formula; symmetry; functional; DOS near EF (about ±0.4 eV) [states/eV per atom]
Hf2NiP; #2; BEEF-vdW; 0.655